With RPBE//r²SCAN+rVV10, we obtain for tetrakis(dimethylamido)hafnium adsorbed on W(110), with half a layer of O in threefold hollows (2×1) (1.13 nm² cell) (remark: not checked against measurements; the adsorbed molecule has a nearly broken bond) a molecular adsorption energy, E(surface + molecule) − E(surface) − E(molecule) of 0.96 eV.

With r²SCAN, we obtain for Re on Ru's site at the coherent twin boundary on (111) in Ru [No. 225] (remark: not checked against measurements) a ΔE_seg (site adjacent to the fault plane, nearest position, negative = segregation favored) of -0.087 eV.

Calculations on the electron-induced loss of a singly charged fluorine cation from gas-phase TiF4(PH3) leaving neutral TiF3(PH3) and 2 free electrons with ωB97M-V//ωB97X-D3(BJ) (remark: not checked against measurements) yield a thermochemical threshold Eth(0 K) of 22.76 eV.

With CCSD(T)//PBE0-D3(BJ), we obtain for the gas-phase reaction GeCl3(OiPr) → GeCl3(OH) + propene (remark: not checked against measurements) a ΔH‡_298K for a single step of 231.1 kJ mol⁻¹.